Calculated properties

At the HSE06 on r2SCAN geometries level, a Ga atom (bonded to 4 O; to 5 O without the defect; 2.24 Å from the defect) at an O vacancy holding one H (charge -1; as H on metal; the missing O was bonded to 1 Ga and 3 Zn; nearest metals Zn at 2.0 Å, Ga at 2.2 Å, Zn at 2.5 Å, Zn at 2.5 Å and Zn at 2.7 Å) in InGaZnO<sub>4</sub> (amorphous, low density, 5.53 g/cm³) (remark: such values missed their lab check; a learned potential made the glass; it may ionize in a larger cell; metals trap two of the electrons, and in HSE06 such forms are almost never as stable as charge +1) shows a ⁷¹Ga C_Q of 44.3 MHz.